Calculated properties

Within r2SCAN+rVV10, a substrate-free Hf0.5Zr0.5O2 film 6 cation layers thick, cut parallel to the (101) plane of the tetragonal P42/nmc crystal (indexing cell: 3.6 × 3.6 × 5.2 Å, cation order: alternating Hf/Zr planes, surface cell: 1×2, adsorbates: none) (remark: not checked against measurements; the k-mesh can miss a band edge) is found to have an E_vac − E_CBM(bulk) at the surface with the higher vacuum level of 2.76 eV and an EA (bulk band edge, lower-vacuum-level surface) of 2.72 eV.
a substrate-free HfO2 film 6 cation layers thick, cut parallel to the (110) plane of the tetragonal P42/nmc crystal (top and bottom surfaces each with 1 HF added per 26 Å², Miller indices of the 3.6 × 3.6 × 5.2 Å cell) was studied in r2SCAN+rVV10 (remark: not checked against measurements; it may have no barrier to the lower form; sensitive to the arrangement of H; only metastable; the k-mesh can miss a band edge), where its electron affinity measured from the bulk EC to the mean of the two surface vacuum levels equals 3.02 eV.
a free-standing (011) film of 8 cation layers cut from monoclinic (P21/c) ZrO2 (with 1 × (O replaced by 2 Cl) on each face per 38 Å² cell) was studied in r2SCAN+rVV10 (remark: not checked against measurements; the k-mesh can miss a band edge), where its electron affinity measured from the bulk EC to the mean of the two surface vacuum levels equals 4.60 eV.